formula & system & method & remark & Hf–N separation at the saddle point for the bond that breaks [Å] & lower limit on the imaginary-mode wavenumber at the TS [cm⁻¹] \\
\hline
0.50 ML O/Mo(110) in the (2×1) phase (3-fold hollow sites) & reaction Hf(NEtMe)4 → Hf(NEtMe)3* + NEtMe* (Hf(NEtMe)4 = tetrakis(ethylmethylamido)hafnium), in-plane cell area 1.12 nm² & r2SCAN+rVV10 & crowded by its periodic images & 2.49 & 45 \\
bare β-Mo2N(001) & reaction Hf(NMe2)4 → Hf(NMe2)3* + NMe2* (Hf(NMe2)4 = tetrakis(dimethylamido)hafnium), in-plane cell area 1.44 nm² & r2SCAN+rVV10 & its electronic state is in doubt; r2SCAN+rVV10's magnetism here may be an artefact; the saddle may be that of another motion; the slab has a lower form & 3.47 & 145 \\